DFT results

## cubic Sc<sub>6</sub>In<sub>2</sub>O [No. 225], (1 0 0) surface
r2SCAN results
remark: on the Sc4O side of (100), next to Sc
barrier to splitting adsorbed NH3 in r2SCAN: 0.72 eV
energy of NH3's fragments side by side in r2SCAN: -2.78 eV
transition-state energy for splitting NH3 in r2SCAN: -0.194 eV

## hexagonal Yb<sub>3</sub>Ge<sub>5</sub> [No. 189], (11-21) surface
r2SCAN results
remark: on the first side of (11−21), N next to Yb, H to Ge and Yb
barrier to splitting adsorbed NH3 in r2SCAN: 0.83 eV
transition-state energy for splitting NH3 in r2SCAN: -0.157 eV
energy of NH3's fragments side by side in r2SCAN: -0.96 eV